In-P bond oxidation in an aqueous medium with Cl2 as the oxidizing agent (InP represented by an In(OH)2(H2O)-PH2 cluster), 3 further explicit waters, etchant at 1 mol/L, multistep oxidation by r2SCAN-D4/SMD//B3LYP-D4 (remark: this method missed its lab check; in ωB97M-V/SMD it lies below a neighboring minimum, so is no barrier from that side; includes the metal's uptake of water; the metal may hold too few waters) → Gibbs energy of the first transition state relative to the separated reactants (P-Cl forms and Cl-Cl breaks, 25 °C) 10.0 kJ/mol
Mo3B2 (space group P4/mbm) by r2SCAN with spin–orbit coupling + Boltzmann transport (remark: the same calculation in r2SCAN missed its lab check) → phonon-limited resistivity at 295 K (along a) 19.2 μΩ cm, phonon-limited resistivity at 295 K (along c) 28.1 μΩ cm, phonon-limited resistivity at 295 K (averaged over directions) 21.5 μΩ cm
LiCa2Ge3 (space group Pnnm), r2SCAN structure, axes c < a < b by LAK + Boltzmann transport with a constant relaxation time (remark: the same calculation in r2SCAN missed its lab check on Hall coefficients for a constant mean free path; so anisotropic that a polycrystal's value can lie far from the mean; numerically unsure, as it hardly conducts in one direction) → ordinary weak-field Hall coefficient at 295 K (negative if electron-like) (field along a) 4.17 ×10⁻¹⁰ m³/C, ordinary weak-field Hall coefficient at 295 K (negative if electron-like) (field along b) 12.8 ×10⁻¹⁰ m³/C, ordinary weak-field Hall coefficient at 295 K (negative if electron-like) (field along c) 13.9 ×10⁻¹⁰ m³/C, ordinary weak-field Hall coefficient at 295 K (negative if electron-like) (averaged over directions) 10.3 ×10⁻¹⁰ m³/C
F adatom on the Mo(110) surface with an initial O areal density of 6.2 nm⁻², 1.12 nm² cell by rev-vdW-DF2 → net Bader charge on the adsorbate -0.70 e, work function change on adsorption 0.12 eV, highest harmonic wavenumber of the adsorbate 381 cm-1
paratellurite (tellurium(IV) oxide), Sb incorporated on the Te sublattice (SbTe), with the pure elements as reservoirs by HSE06 hybrid DFT (remark: not checked against measurements) → formation energy with Fermi level in mid gap -0.76 eV, most stable charge with Fermi level in mid gap -1 e, formation energy with Fermi level at valence band top (charge +1) -0.95 eV, formation energy with Fermi level at valence band top (charge -1) 1.34 eV
a free-standing (100) film of 6 cation layers cut from polar orthorhombic (Pca21) ZrO2, polar axis c, with 2 HF taken up on each face per 26 Å² cell by r2SCAN+rVV10 (remark: not checked against measurements) → surface stress along the cell's 5.06 Å edge (positive if tensile) 0.07 N/m, surface stress perpendicular to the cell's 5.06 Å edge (positive if tensile) -1.66 N/m, magnitude of the shear surface stress along the cell's 5.06 Å edge 0.56 N/m
aminated monoclinic HfO2(001), with 3.8 bridging NH2 and 3.8 bridging OH per nm², O atom (bonded to C, and to 2 Hf of the surface) of intact adsorbed acetic acid, coverage 0.95 per nm² by r2SCAN ΔSCF on r2SCAN+rVV10 geometries (remark: not checked against measurements; the surface is metastable, as it has a lower form; at best metastable, as a reacted form is lower; a bond of the surface opens) → core-level O 1s binding-energy shift (relative to O bonded to C in gaseous AcOH) -2.26 eV, initial-state part of the O 1s shift (relative to O bonded to C in gaseous AcOH) -0.17 eV, final-state (screening) part of the O 1s shift (relative to O bonded to C in gaseous AcOH) -2.09 eV
isolated B⁰–Hf⁰ atom pair, lowest electronic state found, relative to the separate atoms by scalar-relativistic CCSD(T) (remark: not checked against measurements; lacks spin-orbit coupling, which matters here) → interaction energy (0.7 Å apart) 185.5 eV, interaction energy (0.8 Å apart) 110.1 eV, interaction energy (0.9 Å apart) 65.34 eV, interaction energy (1 Å apart) 39.02 eV, interaction energy (1.1 Å apart) 23.62 eV, interaction energy (1.4 Å apart) 4.664 eV